[r2SCAN+rVV10] monolayer SnS2 on a polar monolayer of α-In2Se3-type In2Te3, 2×2 on √3×√3 cells, rotated by 30°, the polar layer strained to fit, the polar layer's dipole away from SnS2, which lies on its sixfold side (remark: not checked against measurements): VB offset (positive when the SnS2 edge lies above the polar layer's) = -1.508 eV, E_VBM(SnS2) − E_vac(below the polar layer) = -6.078 eV, CBM offset ΔE_CBM of SnS2 referenced to the polar layer = -0.431 eV, conduction band edge Ec of SnS2 with respect to the vacuum level beneath the polar layer = -4.164 eV